Simulation summary

At the ωB97X-D3(BJ) level, gaseous In(N(CH3)2)F2 shows a molecular dipole moment of 3.84 D. At the LDA level, barium-doped ZrO2, antipolar orthorhombic phase (Pbca), 3.12% of cation sites doped, 1.56% of oxygen sites vacant as compensation (in-plane lattice fixed to the polar phase's (001) plane at -1% biaxial strain, most stable orientation of this phase, one Zr31BaO63 special quasirandom structure) (remark: not checked against measurements) shows a shortest pseudocubic lattice parameter of 4.967 Å, an intermediate pseudo-cubic cell parameter of 5.087 Å and a largest pseudocubic lattice parameter of 5.180 Å. At the r2SCAN level, an O vacancy in amorphous In-Ga-Zn oxide (In:Ga:Zn = 1:1:2) (mean over O sites bonded to 1 In + 2 Zn) (remark: a learned potential made the glass; not checked against measurements) shows an energy relative to the mean O site, charge state +2 of -0.33 eV. At the PBE0-D3(BJ)/SMD//B3LYP-D4 with no outer waters and a literature proton hydration energy level, the aqueous half-reaction [AsO(OH)3] + 2 e⁻ ⇌ [AsO2(OH)]²⁻ + H2O (remark: the same calculation in ωB97M-V/SMD missed its lab check; the method's mean absolute error on like measurements is 0.38 V) shows a standard half-cell reduction potential versus SHE of -0.56 V. At the r2SCAN level, H at an interstitial site paired with La incorporated on the Zr sublattice in monoclinic zirconia (P21/c) (charge 0, C1 symmetry, local vibrational mode: the 2nd highest of 2, a bend or wag of H across its bond to O) (remark: the structure may be metastable in r2SCAN) shows a KE(defect H)/KE(mode) of 0.95 and a fraction of the mode's kinetic energy on one O atom 0.98 Å from the defect H atom of 0.02. According to rev-vdW-DF2, the surface reaction Ru(CH2CHCHCH2)_ads → Ru(CH2CHCHCH)_ads + H_ads on single-crystal Ru(0001) (remark: this method puts whole depositions too far uphill) has a reaction energy with each species adsorbed separately of -0.28 eV. According to transition-state theory on optB88-vdW//r²SCAN+rVV10, trimethylaluminium adsorbed on a-Si3N4 slab terminated by NH2 (4.3 nm⁻²) and NH (4.3 nm⁻²) (in-plane cell area 1.16 nm², pressure of the gas 10 Pa) (remark: not checked against measurements; one patch of a glass that a learned potential made; the slab has a lower form) has a log₁₀ of the equilibrium fractional surface coverage of the undissociated molecule at 250 °C, reactions excluded of -0.3. According to TASK on r²SCAN geometries, Ge (Fd-3m) with B on 0.781% of the Ge sites (3.4×10²⁰ cm⁻³) (periodic array of neutral dopants, at the undoped r2SCAN lattice, no spin-orbit coupling, conduction band edge taken at L) (remark: not checked against measurements) has an impurity scattering potential for holes (rms matrix element times cell volume) at q = 0.48 Å⁻¹ and 0.28 eV from the valence band edge of 18 eV Å³. According to r2SCAN, a Zn atom (bonded to 4 O; 3.46 Å from the defect) at an O vacancy (charge 0; the missing O was bonded to 4 Zn; nearest metals Zn at 1.5 Å, Zn at 1.8 Å, Zn at 2.0 Å, Zn at 2.4 Å and Zn at 3.2 Å) in amorphous indium zinc oxide with an atomic In:Zn ratio of 1:5 (remark: such values missed their lab check; a learned potential made the glass) has a ⁶⁷Zn NMR quadrupolar coupling parameter C_Q of -17.9 MHz and an EFG asymmetry parameter η of 0.89. According to RPBE//rev-vdW-DF2, the reaction 2 Co(CH2CHCH2)(CO)3(g) + 1/2 Si2Cl6(g) + 5/2 H2(g) → Co2Si(s) + 3/2 CH3CHCH2(g) + 3/4 C2H4(g) + 6 CO(g) + 3 HCl(g) (remark: this method missed its lab check, putting depositions too far uphill) has a reaction energy (electronic) of 4.25 eV, a free energy of reaction, ΔG_r, at 200 °C and a partial pressure of 1 bar for each gas of -0.45 eV, a free energy of reaction, ΔG_r, at 300 °C and a partial pressure of 1 bar for each gas of -1.38 eV and a free energy of reaction, ΔG_r, at 400 °C and a partial pressure of 1 bar for each gas of -2.30 eV. At the HSE06 on r²SCAN geometries level, a Ga atom (bonded to 4 O; 3.83 Å from the defect) at interstitial H (charge -1; as H on metal; nearest metals In at 1.9 Å, In at 2.3 Å, In at 2.7 Å, In at 3.2 Å and Ga at 3.4 Å) in amorphous In-Ga oxide (In:Ga = 1:1) (remark: such values missed their lab check; a learned potential made the glass; usually not the lowest form at this charge) shows a C_Q(⁷¹Ga) of 14.3 MHz. At the r²SCAN+rVV10 level, a surface Ir atom (bonded to 9 Ir, and to O of the adsorbate; level with the adsorbate-free surface's top heavy atom; one of 2 alike) beside intact adsorbed acetylacetone (enol) on clean Ir(111) surface (coverage 0.98 × 10¹⁴ cm⁻²) shows a length of the shortest iridium–iridium bond of 2.66 Å, a max. Ir-Ir bond distance of 2.77 Å and an Ir–O(ads) bond length of 2.36 Å. At the rev-vdW-DF2 level, the band of the rock of CH3 bonded to Si (mixed with the antisymmetric Si-C stretch of CH3 bonded to Si; the 3rd highest in wavenumber of 3 such; 3 modes per cell) at the reacting site after the step O-H* + SiMe3Cl → O-SiMe3* + HCl on hydroxylated (-111) surface of monoclinic HfO2 with 2.3 terminal OH/nm² and 2.3 bridging OH/nm² (lateral cell size 1.3 nm²) (remark: such values missed their lab check in r2SCAN+rVV10; the product may have lower forms) shows a harmonic vibrational frequency (intensity-weighted average) of 664 cm^-1. At the r2SCAN level, a Ga atom (bonded to 5 O at 1.88 to 1.98 Å) in amorphous form of Ga2O3 (pristine, quenched model 1) (remark: such values missed their lab check; a learned potential made the glass; the sign means little, as η is near 1) shows a C_Q(⁷¹Ga) of -18.2 MHz and an EFG asymmetry parameter η of 0.93. At the r²SCAN+rVV10 level, the reaction Si-F + HBr → Si-Br + HF of one molecule with one Si-F bond in fluorosilicate glass (SiOF) with 7% F (modelled as Si36F8O68) (at one 1.58 Å bond picked for a low product, with the attacked Si bonded to 1 F and 3 O, and the leaving F to 1 Si, with the molecule beside it, before it reacts) (remark: the glass is a bond-switching model) shows a net atomic charge on the attacked Si (Bader) of 3.28 e, a Bader charge of the leaving fluorine of -0.84 e, a Bader charge of the molecule-derived Br of -0.15 e and a Bader charge on the transferred H atom of 0.17 e. According to RPBE//rev-vdW-DF2, an adlayer of Al(CH3) on Mo(110) (1.12 nm² cell) (remark: not checked against measurements; lies above a mixture of thinner and denser layers in rev-vdW-DF2) has an average formation energy per adsorbate at a coverage of 5.3 nm⁻², relative to bulk Al and gas-phase CH4 and H2 of -0.42 eV. At the HSE06//r²SCAN+rVV10 level, the removal of one surface atom as TiBr4(g) on initially bare rutile TiO2(110), after adsorbing 7.8 HBr per nm² (1.15 nm² cell) (remark: not checked against measurements; an upper bound; sensitive to the slab's thickness) shows a minimum removal energy over the sites sampled, any ligands coming from the surface of 0.88 eV. At the r²SCAN on HSE06 geometries level, Mn at an interstitial site in diamond cubic silicon (charge +2, spin 5/2, about Td symmetry, nucleus: Si with 4 Si at 2.35 Å, 4.82 Å from the atom with the most spin, mean of 4 alike) (remark: the isotropic part lacks core polarization) shows a ²⁹Si isotropic hf coupling (A_xx + A_yy + A_zz)/3 of -2.62 MHz and a ²⁹Si dipolar hyperfine coupling T (A∥ = a_iso + 2T) of -0.79 MHz. At the DD-PBE0 on HSE06 geometries level, Ca incorporated on the In sublattice in bixbyite indium oxide (charge +1, spin 1, on the In site with 6 O at a mean 2.18 Å, about Ci symmetry, nucleus: In with 6 O at 2.11 to 2.24 Å, 2.23 Å from the atom with the most spin, mean of 2 alike) (remark: a lower, rearranged state exists; the isotropic part lacks core polarization) shows an isotropic part of the ¹¹⁵In hyperfine interaction of -34.1 MHz and an anisotropic ¹¹⁵In hyperfine interaction constant b (A∥ = a + 2b) of -1.34 MHz. At the r2SCAN level, an Al antisite on the Ti site in TiAl2 (Cmmm) (with b the longer of the a and b axes) shows a ΔV_rel, 96-site supercell of 0.8 Å3 and a net atomic charge of antisite Al from Bader analysis of 0.05 e. At the r²SCAN+rVV10 level, O-vacancy defect near the interface of an amorphous HfO2 film on amorphous InGa3Zn2O8 (0.7 Å into the amorphous InGa3Zn2O8 from interface 1, total charge 0, reaction: the O vacancy + H2 → 2 H on its cations) (remark: one path at one site in one model; an end point may not be fully relaxed; the products have a lower arrangement; not checked against measurements) shows an energy change from the isolated neutral site and gaseous H2 to the final state of 1.18 eV. At the PBE0-D3(BJ)/SMD//B3LYP-D4 level, the oxidation of the Ge–H bond in Ge(OH)3-H by HO2⁻ in water (stepwise oxidation mechanism, 3 additional explicit waters, etchant concentration 1 mol/L) (remark: this method missed its lab check; the change with temperature is unreliable; ωB97M-V's barriers for Ge and SiGe are far above those from measured etch rates) shows a log10 of the reaction rate per bond in 1/s from the Eyring equation at 80 °C with 1 M etchant of -0.3. According to HSE06, tetragonal (P42/nmc) Hf0.5Zr0.5O2 with Ba on 6.25% of the cation sites and compensating vacancies on 3.12% of the O sites (stress-free, one quasi-random Hf15Zr15Ba2O62 cell) (remark: the same calculation in r2SCAN+rVV10 missed its lab check; the tetragonal cell is distorted, and is tetragonal only on average; linear only in small fields) has an average clamped static dielectric constant of 28.3, a smallest principal component of the clamped static dielectric tensor of 23.7, a middle principal static relative permittivity at fixed strain of 28.5 and a largest principal static dielectric constant at fixed strain of 32.7. According to B2GP-PLYP-D3(BJ)//ωB97X-D3(BJ), the gas-phase DEA reaction HN3 + e⁻ → NNN⁻ + H (parent molecule: hydrazoic acid) (remark: not checked against measurements) has a thermochemical reaction threshold ΔE(0 K) of 1.03 eV. At the PBEsol level, KCu4S3 (P4/mmm) (r2SCAN structure) shows an a-axis ρ₀λ figure of merit in the constant-mean-free-path approximation of 21.5 ×10⁻¹⁶ Ω m², a ρ₀λ product along c (constant mean free path approximation) of 115 ×10⁻¹⁶ Ω m² and a resistivity × mean free path (constant MFP, based on direction-averaged conductivity) of 29.5 ×10⁻¹⁶ Ω m². At the r2SCAN level, N replacing O in the TaC(001)/m-HfO2(001)/TaC(001) MIM stack (interface 1, 2.1 Å from the electrode's outermost plane, site bonded to 2 Hf and 1 Ta, 7.5×10¹³ /cm²) (remark: one site in one model; not checked against measurements) shows a defect formation energy, E_F set by the metal electrode, μ from the total energies of the N2 and O2 molecules of 3.05 eV. According to scalar-relativistic r²SCAN, an isolated pair of neutral F and La atoms (lowest electronic state found, spin-unrestricted) has a ⟨S²⟩ at 0.6 Å of 2.06, a ⟨S²⟩ at 0.7 Å of 2.22, a ⟨S²⟩ at 0.8 Å of 0.62, a ⟨S²⟩ at 0.9 Å of 0.77, a ⟨S²⟩ at 1 Å of 2.00 and a ⟨S²⟩ at 1.1 Å of 2.00. At the CCSD(T)//ωB97X-D3(BJ) level, gaseous WF2 (name: tungsten difluoride) (remark: not checked against measurements; a ground state's spin is unsure) shows a vertical ionization potential of 8.62 eV, an adiabatic ionisation energy of 8.54 eV, a vertical electron affinity (VEA) of 1.14 eV, an EA_ad of 1.07 eV and a VDE of the anion of 1.45 eV. According to HSE06, the N_O defect in a-In-Ga-O (In/Ga = 1/2) (O site, d(Ga–O) = 1.81, 1.86 Å and d(In–O) = 2.06 Å in the defect-free cell) (remark: a learned potential made the glass; not checked against measurements, and a related check on crystals missed; one site in one model) has a V_O filling energy per ½N2 (charge 0 vacant, -1 occupied, ε_F at the CBM, negative if energy is released) of 0.49 eV and a V_O filling energy per ½N2 (charge +2 vacant, -1 occupied, ε_F at the CBM, negative if energy is released) of -0.55 eV. At the a collision-limit estimate on r²SCAN-D4//PBE0-D3(BJ) level, the gas-phase reaction SiF(OH)3 → Si(OH)3 + F (remark: not checked against measurements) shows a log10 of the upper limit to the high-pressure-limit rate constant (s⁻¹) at 200 °C of -56.0, a log10 of the upper limit to the high-pressure-limit rate constant (s⁻¹) at 300 °C of -43.3 and a log10 of the upper limit to the high-pressure-limit rate constant (s⁻¹) at 400 °C of -34.3. At the LC-ωPBE-D3(BJ)/SMD//B3LYP-D4 with no outer waters level, the aqueous conversion of [Sc(C4H4O6)(H2O)4]⁺ (pentagonal bipyramidal, singlet, ligand bound by 1 alcohol OH and 2 carboxyl O, protonated at alcohol O and coordinated alcohol O) to [Sc(C4H4O6)(H2O)5]⁺ (square antiprismatic, singlet, ligand bound by 1 alcohol OH and 2 carboxyl O, protonated at alcohol O and coordinated alcohol O) (balanced by liquid water; ligand, in any protonation state: L-tartrate) (remark: not checked against measurements) shows a standard Gibbs energy difference (products − reactants) at 25 °C of 20.5 kJ/mol. According to r2SCAN, In on Cd's site at the I2 stacking fault on (0001) in CdS (P63mc) (charge +1) (remark: not checked against measurements) has a dopant segregation energy at the site closest to the fault plane, taken from the side of the polar fault with the lower dopant energy, negative values meaning segregation is favored of 0.043 eV and a dopant segregation energy at the most favorable site near the fault, taken from the side of the polar fault with the lower dopant energy, negative values meaning segregation is favored of 0.008 eV.